First-principles data

compound; space group; case; theory; remark; result
CdTe; F-43m; 30° Shockley partial, Burgers vector 1/6⟨112⟩, line along ⟨110⟩, glide plane (111), core structure: shuffle set, without the glide set's core column, dipole array with cores 21 Å apart; DFT-r2SCAN; "this method missed its lab check; the cell has little or no gap, so it may not be converged"; core energy above that of the lowest structure in r2SCAN (mean of the Cd and Te cores) 0.251 eV/Å
wurtzite GaN with Y on 8.33% of the cation sites; -; (0001) film at -3% biaxial strain, one quasi-random Ga44Y4N48 cell, single domain; DFT-r2SCAN; not checked against measurements; "piezoelectric constant e33 0.54 C/m²; piezoelectric constant e31 -0.71 C/m²; piezoelectric constant e15 -0.50 C/m²; piezoelectric constant e31,f of a clamped film -0.88 C/m²"
thermal ALD of Ru on Ru(10-15) using Ru(tmm)(CO)3 and CH3OH; -; doses: 10 Pa for 2 s then 100 Pa for 10 s, with 5 s purges, tmm: trimethylenemethane; a mean-field microkinetic model on r2SCAN+rVV10//rev-vdW-DF2 (worse than guessing on published processes); "this model missed its lab check; every site acts as a step edge in the model; the precursor already loosens a ligand as it lands; the model has no sink for the precursor's carbon, so any that stays limits growth; no growth of Ru, with solid C favoured; that may be false, as this functional puts deposition too far uphill"; "net Ru growth per cycle (300 °C) 0.00 atoms/nm²; net Ru growth per cycle (400 °C) 0.00 atoms/nm²"
aqueous reaction with reactants H2O2 and SiH(OH)(SiH3)(SnH3) and products H2O and Si(OH)2(SiH3)(SnH3); -; undissociated solutes at 1 mol L⁻¹ in pure water, no explicit solvent molecules; PBE0-D3(BJ)/SMD//B3LYP-D4; checked against only a few measurements; Gibbs energy of reaction at 25 °C -423.5 kJ/mol
reaction CH3* + O* → CH2* + OH* on the Co(0001) surface; -; -; optB88-vdW//rev-vdW-DF2; the same calculation in rev-vdW-DF2 missed its lab check; activation barrier from the separately adsorbed reactants 1.34 eV
gas-phase dissociative electron capture by Ni(allyl) producing allyl⁻ and a free Ni atom; -; -; r2SCAN-D4//ωB97X-D3(BJ); "not checked against measurements; an electronic state is unsure"; thermochemical threshold energy at 0 K 1.72 eV
non-crystalline HfO2 carrying 6.7 OH per nm² of surface; -; "surface Hf atom (bonded to 6 O, and to O of the adsorbate; 3.2 Å below the adsorbate-free surface's top heavy atom) beside reacted MeSO3H (split into CH3O3S (on Hf) and H (on O)), surface concentration Γ = 0.84 nm⁻²"; r2SCAN on r2SCAN+rVV10 geometries; "one small patch, and a learned potential made the glass; other products may be lower"; "Bader charge of Hf (ground state) 2.66 e; Bader charge of Hf (with the core hole, counting its charge) 2.81 e"
one Nb atom on free-standing monolayer 1H-TaS2 with two S vacancies, one in each face and as close as they can be; -; where it lands; rev-vdW-DF2; -; "Bader charge of Nb 0.59 e; Hirshfeld moment of Nb 0.00 μB; net spin moment 0 μB; shortest Nb-S distance 2.49 Å; shortest Nb-Ta distance 2.52 Å"
the gas-phase dissociation Ni(CO)2(N2)⁺ → Ni(CO)2 + N2⁺; -; -; ωB97M-V//ωB97X-D3(BJ); "not checked against measurements; far from the other functionals; the double hybrid and the other functionals disagree"; dissociation energy at 0 K 9.24 eV
gaseous Ge(SH)4; -; name: tetrakis(sulfanyl)germane; CCSD(T)//ωB97X-D3(BJ); not checked against measurements; "vertical ionization energy 9.57 eV; adiabatic ionization energy 9.11 eV; adiabatic electron affinity 0.99 eV; anion vertical detachment energy 2.44 eV"
the gas-phase dissociation Si(NEt2)(OMe)2⁻ → Si(OMe)2 + NEt2⁻; -; -; ωB97M-V//ωB97X-D3(BJ); not checked against measurements; dissociation energy at 0 K 2.50 eV
S at the Σ5(001) twist GB in fcc Rh; -; 1.38 solutes per nm² of boundary; DFT-r2SCAN; this method missed its lab check; segregation energy from its most stable site in bulk Rh (negative if bound) (most stable site) -1.37 eV
individual W atom on an uncovered TiN(100) substrate; -; -; transition-state theory on RPBE with r2SCAN+rVV10's prefactor; "the same calculation in r2SCAN+rVV10 missed its lab check on barriers; the program warned about an electronic state"; "rate per path of hopping in the easiest direction (25 °C) 140 s⁻¹; rate per path of hopping in the easiest direction (100 °C) 14000 s⁻¹; rate per path of hopping in the easiest direction (250 °C) 2.6e+06 s⁻¹; rate per path of hopping in the easiest direction (400 °C) 4.8e+07 s⁻¹"
TiO2 in its rutile form; -; C2/c phase, (111) film under 50% of the coherent epitaxial strain for MoO2; r2SCAN+rVV10; not checked against measurements; "mean bond length of Ti 1.951 Å; shortest bond of Ti 1.858 Å; effective coordination number of Ti 5.7; largest displacement of Ti from its ideal site 0.16 Å; largest displacement of O from its ideal site 0.01 Å"
the aqueous equilibrium [Ni(H2O)6]²⁺ + C3H3NS ⇌ [Ni(C3H3NS)(H2O)5]²⁺ + H2O; -; ligand, in any protonation state: thiazole; PBE0-D3(BJ)/SMD//B3LYP-D4 with no outer waters; "the same calculation in ωB97M-V/SMD missed its lab check; the method's mean absolute error on like measurements is 8.8 log units"; log10 of the binding constant at 25 °C 3.0
Cl atom loss from gaseous ClNO to form NO; -; -; r2SCAN-D4//ωB97X-D3(BJ); not checked against measurements; bond dissociation energy at 0 K 1.90 eV
Al(CH3)2 adsorbed on Al/Co-terminated CoAl(110); -; -; optB88-vdW//rev-vdW-DF2; "the same calculation in rev-vdW-DF2 missed its lab check; some starts fell apart, so it may be short-lived"; formation energy (against Al(s), CH4(g) and H2(g)) -0.21 eV
tetragonal (P42/nmc) HfO2 with Sc on 3.12% of the cation sites and Ta on 3.12% of the cation sites; -; stress-free, one quasi-random Hf30ScTaO64 cell; HSE06 on r2SCAN+rVV10 geometries; not checked against measurements; calculated band gap (counting any defect levels) 5.64 eV
aqueous reaction with reactants CH3C(O)OOH and GeF2(GeH3)2 and products CH3COOH and GeF2(GeH3)(OGeH3); -; undissociated solutes at 1 mol L⁻¹ in pure water, no explicit solvent molecules; DLPNO-CCSD(T)/CBS//B3LYP-D4 plus ωB97M-V/SMD solvation; checked against only a few measurements; Gibbs energy of reaction at 25 °C -383.7 kJ/mol
SiH4 on unpassivated Si(111) (2×2) with adatoms and rest atoms; -; 0.65 intact molecules per nm²; RPBE-D3//r2SCAN+rVV10; the same calculation in r2SCAN+rVV10 missed its lab check; adsorption energy (negative if bound) -0.22 eV
cleavage of adsorbed OH into coadsorbed H and O on an Mo(110) surface with a preexisting O coverage of 8.0 nm⁻²; -; surface cell area 1.12 nm²; rev-vdW-DF2; the layer rearranges into a higher form than its reference, and a lower one may exist; "O-H distance in the transition state (breaking bond) 1.27 Å; magnitude of the transition state's imaginary frequency (rigid slab) 1467 cm-1; net Bader charge on the adsorbate in the transition state -0.85 e; zero-point correction to the forward barrier -0.16 eV"
SiH2I2/m-ZrO2(-111) (clean surface); -; 0.75 intact molecules per nm²; r2SCAN+rVV10; "partly dissociated, with a bond stretched by over 18%; at best metastable, as a reacted form is lower in r2SCAN+rVV10"; "net Bader charge on the adsorbate 0.20 e; vacuum level shift on adsorption 0.25 eV"
gaseous SiHEt; -; name: ethylhydridosilicon; ωB97M-V//ωB97X-D3(BJ); -; ground-state spin multiplicity 1
initially bare α-quartz SiO2(0001), closed by siloxane bridges, after adsorbing 3.5 HBr per nm²; -; 1.44 nm² cell; r2SCAN+rVV10; "a rebuilt layer, which a real surface needn't reach; from a provisional projection"; "mean ICOHP of the intact back bonds to Si before the modification (lifted surface O bonded to 1 H of the added atoms) -9.14 eV; mean ICOHP of the intact back bonds to Si after the modification (lifted surface O bonded to 1 H of the added atoms) -9.04 eV"
bond scission of adsorbed AlH(CH3O) that gives AlH* and CH3O* on the Al-terminated (110) surface of Al3Ta; -; -; harmonic transition-state theory on optB88-vdW//rev-vdW-DF2; "the same calculation in rev-vdW-DF2 missed its lab check on barriers; the saddle has no imaginary mode on a rigid slab"; "log10 of the forward rate constant in s⁻¹ (200 °C) 6.2; log10 of the forward rate constant in s⁻¹ (300 °C) 7.3; log10 of the forward rate constant in s⁻¹ (400 °C) 8.1; log10 of the backward rate constant in s⁻¹ (300 °C, per site at unit coverages) 12.7"
gas-phase ion-pair formation e⁻ + SnMe3I → SnMe2I⁺ + CH3⁻ + e⁻; -; -; PBE0-D3(BJ)//ωB97X-D3(BJ); not checked against measurements; thermochemical threshold energy at 0 K 9.66 eV
ZB GaAs; -; S-for-As substitution (S_As), N_defect = 1e20 cm^-3, charge state +1, free-carrier scattering omitted; HSE06 (partly with r2SCAN force constants) + T-matrix and Boltzmann transport; "the same calculation in r2SCAN missed its lab check on dopants that give free carriers; the defect's scattering is probably a little low"; "mean phonon-defect scattering rate (0.5 THz) 0.0056 ns⁻¹; mean phonon-defect scattering rate (1 THz) 0.099 ns⁻¹; mean phonon-defect scattering rate (1.5 THz) 0.72 ns⁻¹; mean phonon-defect scattering rate (2 THz) 5.1 ns⁻¹; mean phonon-defect scattering rate (3 THz) 13 ns⁻¹; mean phonon-defect scattering rate (4 THz) 7.4 ns⁻¹"
OSG (SiCOH) with one methyl group per three Si atoms (modeled as Si30C10O55H30); -; one Xe atom, bottleneck of one cell, d(center–nearest atom) = 1.46 Å in the unperturbed host, guest–host d_min = 2.86 Å for Xe···H; r2SCAN+rVV10; the glass is a bond-switching model; "length of the hop over the barrier 4.8 Å; largest net move of an atom of the glass in the hop over the barrier 1.7 Å; barrier of that single hop from its shallower side (at coarser settings) 0.10 eV; barrier of that single hop from its deeper side (at coarser settings) 1.37 eV"
non-crystalline In–Ga–Zn oxide with [In]:[Ga]:[Zn] = 1:2:1; -; "O atom (neighbours Ga at 1.89 Å (which has 4 O), Zn at 2.06 Å (4 O), In at 2.11 Å (5 O), In at 2.54 Å (6 O); 3.25 Å from the defect) at interstitial H (charge -1; as H on metal; nearest metals Zn at 1.5 Å, Ga at 2.1 Å, In at 3.3 Å, Zn at 3.4 Å and Ga at 3.5 Å)"; HSE06 on r2SCAN geometries; "such values missed their lab check; a learned potential made the glass; usually not the lowest form at this charge; includes a lasting rearrangement of the glass"; "quadrupole coupling C_Q of ¹⁷O 3.62 MHz; field-gradient asymmetry η 0.56"
non-crystalline In–Ga–Zn oxide with [In]:[Ga]:[Zn] = 1:1:2; -; "O atom (bonded to 2 Ga and 1 Zn; 3.36 Å from the defect) at interstitial H (charge -1; as H on metal; nearest metals Zn at 1.7 Å, Zn at 1.7 Å, Ga at 2.5 Å, Zn at 3.0 Å and Ga at 3.2 Å)"; HSE06 on r2SCAN geometries; "such values missed their lab check; a learned potential made the glass; usually not the lowest form at this charge"; quadrupole coupling C_Q of ¹⁷O -5.00 MHz
gas-phase ion-pair formation e⁻ + Ti(NH2)3(NMe2) → Ti(NH2)3⁺ + NMe2⁻ + e⁻; -; -; ωB97M-V//ωB97X-D3(BJ); not checked against measurements; thermochemical threshold energy at 0 K 9.07 eV
P42/nmc Hf0.5Zr0.5O2 containing 12.5 cation% Gd, 6.25 cation% Ce and compensating vacancies on 3.12% of O sites; -; zero stress, one Hf13Zr13Gd4Ce2O62 special quasirandom structure (SQS); DFT (LDA); "not checked against measurements; the tetragonal cell is distorted, and is tetragonal only on average; nearer to cubic than to tetragonal"; mean optical permittivity 5.42